First-principles data

We ran RPBE on rescaled r2SCAN geometries on a free-standing (100) nanofilm (thickness 3.1 nm) of cubic cobalt disilicide (CoSi2) (space group Fm-3m, No. 225) (23 atomic layers, both faces Si-terminated, 300 K, current along [011]) (remark: not checked against measurements) and found that its width-normalized ballistic conductance is 31.1 G₀/nm, its specific ballistic conductance Gb/A is 0.768 ×10¹⁵ S/m², its ballistic G/A as a fraction of the bulk value is 0.980 and its fraction of bulk conductivity at the same constant scattering time is 0.851.

When a free-standing (100) nanofilm (thickness 1.04 nm) of cubic ruthenium aluminide (RuAl) (space group Pm-3m, No. 221) (7 atomic layers, both faces Al-terminated, with 5.6 N atoms/nm² adsorbed in an ordered layer on the top face, 300 K, current along [010]) is calculated with DFT (r2SCAN) (remark: not checked against measurements), the ballistic conductance per unit width at E − EF = -0.2 eV is 9.67 G₀/nm, the ballistic conductance per unit width at E − EF = -0.1 eV is 8.29 G₀/nm, the ballistic conductance per unit width at E − EF = +0.1 eV is 7.22 G₀/nm and the ballistic conductance per unit width at E − EF = +0.2 eV is 6.71 G₀/nm.